Calculated properties

one-shot HSE06 on r2SCAN+rVV10 orbitals and geometries gives a vacuum-separated HfO2 (001) slab containing 12 cation planes and constructed from the non-centrosymmetric orthorhombic structure (space group Pca2_1) (polar axis c, 1×2 cell, with 1 × (O²⁻ added on the positive face and O²⁻ taken off on the negative face) per 52 Å² cell) (remark: not checked against measurements; the k-mesh can miss a band edge) an electron affinity (from the bulk band edge, polarization's positive face) of 2.27 eV and an electron affinity (from the bulk band edge, polarization's negative face) of 2.22 eV.
one-shot HSE06 on r2SCAN+rVV10 orbitals and geometries gives a free-standing (110) slab of tetragonal (P42/nmc) ZrO2 with 5 cation layers (indexed on a 3.6 × 3.6 × 5.2 Å cell, bare, held to its symmetry) (remark: not checked against measurements; keeps its phase only while its symmetry is held; the k-mesh can miss a band edge) an electron affinity (from the bulk band edge, mean of both faces) of 3.02 eV.
r2SCAN+rVV10 predicts that a vacuum-separated Hf0.5Zr0.5O2 (100) slab containing 2 cation planes and constructed from the non-centrosymmetric orthorhombic structure (space group Pca2_1) (polar axis c, Hf and Zr in alternate planes, with 2 H2O taken up on each face per 26 Å² cell) (remark: not checked against measurements; sensitive to the arrangement of H; the k-mesh can miss a band edge) has an electron affinity (from the bulk band edge, polarization's positive face) of 1.54 eV and an electron affinity (from the bulk band edge, polarization's negative face) of 1.70 eV.
one-shot HSE06 on r2SCAN+rVV10 orbitals and geometries predicts that anatase TiO2 (112) (bulk I41/amd, free-standing slab, 6 cation layers) (with 1 HCl taken up on each face per 29 Å² cell) (remark: not checked against measurements; sensitive to the arrangement of H; one-shot gaps come out too wide in this compound; the k-mesh can miss a band edge) has an electron affinity (from the bulk band edge, mean of both faces) of 5.36 eV.
r2SCAN+rVV10 gives a free-standing α-PbO2-type (Pbcn) GeO2(001) slab with 3 cation layers (indexed on a 4.3 × 5.3 × 4.8 Å cell, bare) (remark: not checked against measurements; it may have no barrier to the lower form; only metastable; the k-mesh can miss a band edge) an electron affinity (from the bulk band edge, mean of both faces) of 5.14 eV.
r2SCAN+rVV10 predicts that an unsupported ultrathin film of alpha-phase Al2O3 (corundum, R-3c) consisting of 8 cation layers parallel to (0001) (indexed on a 4.8 × 4.8 × 13.0 Å cell, with 3 H2O taken up on each face per 20 Å² cell) (remark: not checked against measurements; the lowest empty level may be a vacuum state; sensitive to the arrangement of H; the k-mesh can miss a band edge) has an electron affinity (mean of both faces) of 0.60 eV and a calculated band gap (counting any surface states) of 4.89 eV.
one-shot HSE06 on r2SCAN+rVV10 orbitals and geometries predicts that a free-standing (110) film of 10 cation layers cut from zinc blende (F-43m) AlN (indexed on a 4.4 × 4.4 × 4.4 Å cell, bare) (remark: not checked against measurements; the k-mesh can miss a band edge) has an electron affinity (from the bulk band edge, mean of both faces) of 2.53 eV.
one-shot HSE06 on r2SCAN+rVV10 orbitals and geometries gives the 6-cation-layer rutile (P42/mnm) SnO2(101) slab in vacuum (with 1 × (O added as a peroxide) on each face per 27 Å² cell) (remark: not checked against measurements; a one-shot gap may be too wide; the k-mesh can miss a band edge) an electron affinity (mean of both faces) of 6.44 eV and a calculated band gap (counting any surface states) of 2.12 eV.